Calculations on the (110) surface plane of tetragonal chromium monoboride (4.1 Å film) with DFT (LDA) yield an electronic DOS in a window of about ±0.4 eV centered on the Fermi energy of 0.702 states/eV per atom.
With DFT (LDA), we obtain for a film, in (100) orientation, of Ta3B2 (about 9 Å thick) an E_vac − EF of 4.06 eV.
With PET-MAD-S 1.6 (machine-learned potential), we obtain for Sc4YN5 [I4/m] a lowest optical phonon frequency at Γ (imaginary shown as negative) of 205.6 1/cm.
With SevenNet-l3i5 (machine-learned potential), we obtain for Mn9Ag2IrN3 [P-3m1] a formation energy per atom of -0.15 eV atom⁻¹.
With DFT-r2SCAN, we obtain for SnFe8Ti4C3 [Pm-3m] a calculated energy band gap of 0.00 eV.
With DFT-PBEsol, we obtain for V_Ta× (site 1 of 2) in Ta2AgLiO6 [R3] (40-atom cell, from the pure elements) an E_f of 12.77 eV.
With DFT-PBEsol, we obtain for the (001) surface of B20 MnSi [P213] (9.0 Å film) an E_vac − EF of 4.18 eV.
Calculations on the (11-20) surface plane of 2H-SiGe (7.9 Å film, hydrogen-capped) with HSE06@PBE yield a calculated lowest direct bandgap of 2.720 eV.
Calculations on Ag3Cd [Pm-3m] with SCAN (remark: doubtful: it includes the strain energy of another functional's geometry) yield a ΔE_mix vs. Fm-3m Cd and Fm-3m Ag of -56.51 meV per atom.
Calculations on the (010) surface plane of AlGa4As5 [Cm] (6.0 Å film) with DFT-r2SCAN (remark: doubtful: it includes the strain energy of another functional's geometry) yield a surface energy per unit area of 0.79 J m-2.
Calculations on the (010) surface of MnP-type PdGe [Pnma] (7.1 Å film) with DFT-PBEsol yield an electronic DOS in a window of about ±0.4 eV centered on the Fermi energy of 0.434 states/eV per atom.
With DFT-r2SCAN, we obtain for V_Sn× in SnSi4C5 [R3m] (40-atom cell, from the pure elements) (remark: doubtful: it includes the strain energy of another functional's geometry) an E_f of 4.13 eV.
With LDA (VWN), we obtain for Nb2Zr4CN5 [P3m1] (far pair) an electronic DOS in a window of about ±0.4 eV centered on the Fermi energy of 0.321 states/eV per atom.
Calculations on the (0001) surface plane of hexagonal tungsten disilicide (4.4 Å film) with PET-OMat-S (machine-learned potential) yield a surface energy per unit area of 1.91 J m-2.
Calculations on an atomically thin sheet of Bi5SbSe9 with DFT (LDA) yield an ionisation energy of 5.83 eV.
Calculations on SnTiF8 [Cmmm] with PBE+D3(BJ) yield a crystallographic density Dx of 4.012 g/cc, a ⟨dNN⟩ of 1.892 Å, a cell length a of 5.691 Å, a cell length b of 8.124 Å, a unit cell dimension c of 5.705 Å and an average distance from Sn to its 6 nearest neighbors of 2.019 Å.
With DFT-PBEsol, we obtain for GaInPAs [P3m1] a V/N of 24.0 Å3/atom.
With MACE-MPA-0 (machine-learned potential), we obtain for Cr8CN3 [C222] a bulk modulus B of 217 GPa.
Calculations on ScYCl6 [R3] with PET-OMAD-S+D3(BJ) (machine-learned potential) yield a bulk modulus B of 15 GPa.
With PBE+D3, we obtain for Zn_Mg× (site 1 of 3) in ZnMg5O6 [C2/m] (24-atom cell) a calculated largest Eg near the Fermi energy of 3.176 eV and a calculated gap between the highest occupied and lowest unoccupied levels of 3.176 eV.
With DFT-r2SCAN, we obtain for OsIrCu2O6 [R-3] (remark: doubtful: it includes the strain energy of another functional's geometry) an enthalpy of mixing ΔH_mix from the R-3c end members CuOsO3 and CuIrO3 of -18.01 meV per atom.
With DFT-PBE, we obtain for Zr2Hf3N5 [R-3m] a formation energy per atom of -1.76 eV atom⁻¹.
Calculations on MnP-type nickel monosilicide with DFT-PBE yield a formation energy per atom of -0.50 eV atom⁻¹. Experimentally, it has a formation enthalpy of -20.6 kcal/mol (298 K).
Calculations on the (110) surface plane of TiZrN2 [P4/mmm] (8.8 Å film) with DFT-PBEsol yield a ⟨dNN⟩ of 2.100 Å, a slab thickness between the outermost nuclei of 6.754 Å and a shortest nearest-neighbor distance of 1.964 Å.